Simulation summary

| Formula | Symmetry | Case | Functional | Remark | Vacuum work function [eV] |
|---|---|---|---|---|---|
| (110) tetragonal AgIn5 surface | P4/mmm | 9.2 Å film | r2SCAN meta-GGA | - | 4.1 |
| (110) cubic CuHfRhZn surface | F-43m | 10.9 Å film | DFT-LDA | - | 4.5 |
| (110) tetragonal AuCa2Pt surface | P4/mmm | 7.4 Å film | DFT (PBEsol) | - | 3.2 |
| (100) orthorhombic Pd3Se surface | Cmcm | 7.7 Å film | r2SCAN meta-GGA | - | 4.2 |
| (110) tetragonal N2ScZr surface | P4/mmm | 6.8 Å film | DFT (PBEsol) | - | 2.3 |
| (100) tetragonal Bi3InTe4 surface | I4/mmm | 16.0 Å film | DFT (PBEsol) | - | 4.0 |
| HfNb2VC4 | I4/mmm | (100) surface, 8.9 Å film | DFT (PBEsol) | doubtful | 3.7 |
| (001) triclinic MoTi5 surface | P-1 | 6.6 Å film | DFT (PBEsol) | - | 4.4 |